Computed values

When Mg5Se4S [No. 71] is calculated with AFQMC on cohesion (with the RPA's size correction), the cohesive energy by AFQMC is 3.69 eV per atom and the share of the cohesive energy that comes from correlation is 33 %. We ran AFQMC on cohesion (with the RPA's size correction) on BaS3 (barium trisulfide) [No. 113] and found that its cohesive energy by AFQMC is 4.05 eV per atom and its share of the cohesive energy that comes from correlation is 43 %. When Sr3Li4Ge2N6 [No. 12] is calculated with AFQMC on cohesion (with the RPA's size correction), the cohesive energy by AFQMC is 3.977 eV per atom and the share of the cohesive energy that comes from correlation is 49 %.